Computed values

Task: estimate the DFT (PBEsol) result for a sheet of ReSSe.
Answer: E_vac − EF 4.29 eV

Q: What does DFT (PBE) give for an ultrathin sheet of MoNbTe4 (cell parameters taken from MoReTe4)?
A: The E_vac − EF is 4.90 eV.

Q: What does optB86b-vdW give for an ultrathin sheet of VFeCl6?
A: The E_vac − EF is 6.33 eV.

Task: estimate the DFT (PBEsol) result for an ultrathin sheet of MoReSe4 (cell parameters taken from MoReS4).
Answer: E_vac − EF 4.22 eV

Q: What does DFT (PBE) give for a sheet of ZrTiSe4 (+0.8% biaxial strain in its plane)?
A: The E_vac − EF is 5.37 eV.

Task: estimate the DFT (PBE) result for an ultrathin sheet of ordered WS0.5Se1.5 (biaxial strain ε∥ = -0.5%).
Answer: E_vac − EF 5.06 eV

Q: What does DFT (PBEsol) give for an ultrathin sheet of TaSnTe4?
A: The E_vac − EF is 4.96 eV.

Q: What does DFT (r2SCAN) give for an ultrathin sheet of titanium ditelluride?
A: The E_vac − EF is 4.99 eV.

Task: estimate the r²SCAN+rVV10 result for an ultrathin sheet of NbMoS3Se (uniaxially strained by +0.75% along a shortest lattice vector) (remark: doubtful).
Answer: E_vac − EF 6.14 eV

Q: What does DFT-LDA give for a sheet of WReS2Te2 (remark: doubtful)?
A: The E_vac − EF is 3.87 eV.

Task: estimate the DFT (r2SCAN) result for an ultrathin sheet of ReWTe3S.
Answer: E_vac − EF 4.68 eV

Task: estimate the hybrid DFT (HSE06) result for a sheet of MoSnS2Se2 (remark: doubtful: this k-mesh is coarse for a metal).
Answer: E_vac − EF 5.81 eV